First-principles data

At the DSH level, monoclinic SnTi<sub>3</sub>O<sub>8</sub> (space group P2, #3) shows a calculated bandgap of 4.83 eV.

According to v2-sregTM, the (100) surface of CaMgPt2Al (space group I-4m2) (12.3 Å film) has a calculated bandgap of 0.00 eV.

According to N12-SX, a (100)-oriented monoclinic ordered Ge<sub>0.4</sub>Si<sub>0.6</sub> surface (space group C2/c, #15) (H-capped slab of thickness 8.7 Å) has a calculated bandgap of 2.36 eV.

According to HSE, hexagonal AlB<sub>2</sub>N<sub>3</sub> (space group P6<sub>3</sub>/mcm, #193) has a calculated bandgap of 4.35 eV.

At the HSE level, Pd4Ag3Ga (space group I4/mmm) shows a calculated bandgap of 0.00 eV.

According to r²SCAN, a (10-10) film of AuCu5 (about 12 Å thick ({11-20} on the underlying hexagonal axes), with Ni for the outermost Cu) has a calculated bandgap of 0.00 eV.

According to DSH, P2-type sodium cobalt oxide has a calculated bandgap of 6.50 eV.

According to optB88-vdW, a (100)-oriented monoclinic HgGeSe surface (space group P2<sub>1</sub>/m, #11) (slab thickness = 15.7 Å) has a calculated bandgap of 0.00 eV.

According to HSE, a (110)-oriented tetragonal IrMo surface (space group P4/mmm, #123) (slab thickness = 3.9 Å) has a calculated bandgap of 0.00 eV. Experimentally, bulk IrMo (Pmma) has a band gap of 0 eV (a metal, no gap).

At the PBEsol+DMFT level, a (100)-oriented tetragonal SnNi<sub>2</sub>Tb<sub>2</sub> surface (space group P4/mbm, #127) (slab thickness = 3.6 Å) (remark: 4f levels left out) shows a calculated bandgap of 0.00 eV.

According to HSE12s, a (010)-oriented monoclinic ZnCa<sub>3</sub>Sr surface (space group Cm, #8) (slab thickness = 6.2 Å) has a calculated bandgap of 0.00 eV.

According to GGA-PBEsol, a (10-10)-oriented hexagonal Ir<sub>3</sub>RuLa<sub>2</sub> surface (space group P6<sub>3</sub>/mmc, #194) (slab thickness = 4.7 Å) has a calculated bandgap of 0.00 eV.